Calculated properties

With r²SCAN+U, we obtain for NiPt2F8 in C2/m a volume of 13 Å³ per atom.
With r²SCAN+U+rVV10, we obtain for K3Cr2Cl9 in P6_3/m a volume of 25 Å³ per atom.
Calculations on NaEuW2O8 in I-4 with r2SCAN meta-GGA yield an electron mass (in the ab plane) of 25 m_e.
With r²SCAN + SOC, we obtain for CaZrN2 in R-3m a valence spin splitting of 0.00 meV, a valence spin splitting coefficient α of 0.00 eV Å, a conduction spin splitting of 0.00 meV and a conduction spin splitting coefficient α of 0.00 eV Å.
With r²SCAN+rVV10, we obtain for Cs3LiPu2Se6 in C2/m a net moment of 0.7 μB per atom.
Calculations on Sc2AuGa in Fm-3m with r2SCAN meta-GGA yield a mean Bader charge (Sc) of 1.56 e, a mean Bader charge (Au) of -1.87 e and a mean Bader charge (Ga) of -1.25 e.
Calculations on (C6H10N2)Br2 in P-1 with r²SCAN + SOC yield a valence spin splitting of 0.00 meV, a valence spin splitting coefficient α of 0.00 eV Å, a conduction spin splitting of 0.00 meV and a conduction spin splitting coefficient α of 0.00 eV Å.
With r2SCAN meta-GGA, we obtain for TiCo4Ga5 in P4/mmm a shear modulus of 84.6 GPa, a Young's modulus of 217 GPa, a Poisson ratio of 0.28, a density of 8.45 g/cm³, a hydrostatic bulk modulus of 164 GPa and a universal anisotropy index of 0.83.
Calculations on CaUV2O9 in Pmn21 with r2SCAN meta-GGA yield a mean Bader basin volume (Ca) of 12.2 Å³, a mean Bader basin volume (U) of 14.3 Å³, a mean Bader basin volume (V) of 7.7 Å³ and a mean Bader basin volume (O) of 17.6 Å³.
Calculations on K2USnO6 in Fm-3m with r2SCAN meta-GGA yield a field gradient Vzz (K) of 0.00 ×10²¹ V/m², a field gradient Vzz (U) of 0.00 ×10²¹ V/m², a field gradient Vzz (Sn) of 0.00 ×10²¹ V/m², a field gradient Vzz (O) of 6.72 ×10²¹ V/m², a field gradient's asymmetry (O) of 0.00 and a quadrupole coupling size (O) of 4.16 MHz.
Calculations on RbCrSnO4 in Pm with r²SCAN+U shifted to the HSE06 gap yield a refractive index at 589 nm (perpendicular to the ab plane) of 1.75, a refractive index at 589 nm (along a) of 1.89 and a refractive index at 589 nm (along b) of 1.91.
With r2SCAN meta-GGA, we obtain for CoSn2 in I4/mcm an electrons per atom (filled shells, Co 3d) of 8.0, a band centre from the Fermi level (filled shells, Co 3d) of -1.72 eV, an electrons per atom (filled shells, Sn 5s) of 1.5, a band centre from the Fermi level (filled shells, Sn 5s) of -7.44 eV, an electrons per atom (filled shells, Sn 5p) of 2.6 and a band centre from the Fermi level (filled shells, Sn 5p) of -4.06 eV.